{"formula": "amorphous In-Ga mixed oxide with a molar In-to-Ga ratio of 1:1", "case": "O atom (bonded to 1 In and 2 Ga; 3.72 Å from the defect) at interstitial H (charge -1; as a hydroxyl; nearest metals Ga at 2.4 Å, Ga at 2.6 Å, Ga at 2.6 Å, In at 2.7 Å and In at 3.4 Å)", "xc": "LAK on r²SCAN geometries", "remark": "such values missed their lab check; a learned potential made the glass; metals trap two of the electrons, and in HSE06 such forms are almost never as stable as charge +1", "¹⁷O C_Q [MHz]": 4.94}